GeO2/Ge(001) (model 2), O atom (bonded to 2 Ge at 1.73 to 1.78 Å with an angle of 125°; 3.7 Å from the defect's centre; 1.7 Å into the amorphous GeO2 from the interface) at a Ge dangling bond (backed by three Ge) (charge -1; 0.3 Å into the amorphous GeO2 from the interface) in a stack | r²SCAN ΔSCF on HSE06 geometries (remark: atoms' shifts narrowly missed their lab check; one small model of the interface) | O 1s XPS peak shift toward higher binding energy from the average position inside the amorphous GeO2 before the defect is introduced: -1.11 eV
non-crystalline In-Zn oxide of metal composition In:Zn = 2:1, O atom (neighbours Zn at 1.93 Å (which has 4 O), Zn at 2.02 Å (4 O), Zn at 2.06 Å (4 O), In at 2.14 Å (5 O)), sample 8, generated by quenching, no defect introduced | LAK ΔSCF on r²SCAN geometries (remark: not checked against measurements; a learned potential made the glass) | XPS chemical shift ΔE_b of the O 1s level relative to its mean in the defect-free film: 0.44 eV
hydroxylated α-Al2O3(0001), with 15.3 bridging OH per nm², O atom (in AlHO; bonded to H and Al) of the adsorbed product of the step (O)2AlMe* + H2O → (O)2Al(OH)* + CH4 (earlier: AlMe3 monomer binds at O-H and loses Me as CH4, then the grafted group loses Me as CH4 to another O-H), coverage 0.73 per nm² | HSE06 ΔSCF on r²SCAN+rVV10 geometries (remark: its lab check passed, but had no case like this; the product may have lower forms) | XPS chemical shift of O 1s from the substrate component: 1.55 eV
amorphous In-Ga-Zn oxide (In:Ga:Zn = 4:1:1), hydroxyl's O at interstitial H (charge +1) | HSE06 ΔSCF on r²SCAN geometries (remark: a learned potential made the glass; without the cell's charged background, about 0.2 eV higher per unit of positive charge; some sites aren't minima in HSE06; some sites include a lasting rearrangement of the glass) | average O 1s chemical shift from the mean oxygen binding energy in the defect-free film (30 sites): 1.57 eV | ΔBE(O 1s) relative to the O mean in the defect-free film (min of 30 sites): 0.79 eV | O 1s chemical shift with respect to the average O 1s binding energy in the defect-free film, highest of 30 sites: 2.39 eV | O 1s BE shift vs. the defect-free film's O mean (average of the 4 sites with 2 In as bonded neighbors): 1.06 eV | relative O 1s binding energy (O mean in the defect-free film set to zero), mean across the 4 sites with 2 In + 1 Ga coordination: 1.65 eV | relative O 1s binding energy (O mean in the defect-free film set to zero), mean across the 6 sites with 2 In + 1 Zn coordination: 1.62 eV
a-SiO2 on a-InGaZnO4, added O atom (bonded to 2 Si at 1.59 to 1.73 Å with an angle of 148°; 1.6 Å into the amorphous SiO2 from the interface) at interstitial O (charge -2; 1.6 Å into the amorphous SiO2 from the interface) in a stack | r²SCAN ΔSCF on HSE06 geometries (remark: atoms' shifts narrowly missed their lab check; one small model of the interface; includes a wider rearrangement of the stack; atoms move off their sites; includes this model's interface dipole) | O 1s XPS peak shift toward higher binding energy from the average position inside the amorphous InGaZnO4 before the defect is introduced: -0.12 eV
hafnon (hafnium silicate), P_Si-Ti_Hf associate, charge +1, atom: O with 1 P at 1.53 Å, 1 Hf at 2.18 Å and 1 Ti at 2.43 Å, 1.5 Å from the defect | r²SCAN ΔSCF (remark: such values missed their lab check) | E_B(O 1s) − E_B(O 1s, perfect crystal): 1.10 eV | initial-state contribution to the O 1s core-level shift relative to the perfect crystal: 1.06 eV | final-state relaxation contribution to the O 1s BE shift from the perfect-lattice value: 0.04 eV
hydroxylated monoclinic HfO2(-111), with 2.3 terminal OH and 2.3 bridging OH per nm², O atom (bonded to C, and to 2 Hf of the surface) of intact adsorbed Cr(CO)6, coverage 0.76 per nm² | r²SCAN ΔSCF on r²SCAN+rVV10 geometries (remark: not checked against measurements; a bond of the surface opens; less sure, as electrons probably drifted into a level that the hole pulls down) | O 1s binding energy minus that of O bonded to C in gaseous Cr(CO)6: -3.13 eV | final-state contribution to the O 1s core-level shift relative to O bonded to C in gas-phase Cr(CO)6: -1.30 eV
non-crystalline Ga-Zn oxide of metal composition Ga:Zn = 2:1, O atom (neighbours Ga at 1.81 Å (which has 4 O), Ga at 1.86 Å (4 O), Zn at 1.99 Å (4 O)), sample 6, generated by quenching, no defect introduced | LAK ΔSCF on r²SCAN geometries (remark: not checked against measurements; a learned potential made the glass) | XPS chemical shift ΔE_b of the O 1s level relative to its mean in the defect-free film: 0.22 eV
amorphous indium gallium zinc oxide with an atomic ratio of In:Ga:Zn = 1:3:2, random atom, pristine | LAK ΔSCF on r²SCAN geometries (remark: not checked against measurements; a learned potential made the glass) | relative O 1s binding energy (O mean in the defect-free film set to zero), mean across the 4 sites with 1 Ga + 2 Zn coordination: -0.31 eV | relative O 1s binding energy (O mean in the defect-free film set to zero), mean across the 3 sites with 1 Ga + 3 Zn coordination: -0.27 eV | relative O 1s binding energy (O mean in the defect-free film set to zero), mean across the 4 sites with 2 In + 1 Ga coordination: -0.50 eV | relative O 1s binding energy (O mean in the defect-free film set to zero), mean across the 7 sites with 1 In + 2 Ga coordination: 0.14 eV | mean O 1s core-level binding-energy shift over the 5 sites bonded to 1 In, 1 Ga and 1 Zn (relative to the O mean in the defect-free film): -0.38 eV | relative O 1s binding energy (O mean in the defect-free film set to zero), mean across the 3 sites with 1 In + 3 Zn coordination: -0.42 eV
amorphous-Al2O3/β-Ga2O3(-201) stack, O atom (bonded to 3 Ga at 1.86 to 1.96 Å; 3.0 Å from the defect's centre; 3.1 Å into the β-Ga2O3 from the interface) at an O vacancy (charge 0; 3.1 Å into the β-Ga2O3 from the interface) in a stack | HSE06 ΔSCF (remark: atoms' shifts narrowly missed their lab check; one small model of the interface; the glass has partly ordered) | ΔE_B(O 1s) relative to the mean line in defect-free β-Ga2O3: -0.28 eV